## molybdenum (Im3̄m), ordered alloy formed by replacing 1 out of every 16 Mo atoms with Pb, Mo₁₅Pb (Pm-3m), neutral cell, [100] uniaxial tension with lateral and shear stresses relaxed
DFT (r2SCAN) results
separation of the neighboring molybdenum atoms pulled apart most under tensile loading to 12.5% strain: 3.779 Å
separation of the neighboring molybdenum atoms pulled apart most under tensile loading to 15% strain: 3.891 Å
separation of the neighboring molybdenum atoms pulled apart most under tensile loading to 17.5% strain: 3.997 Å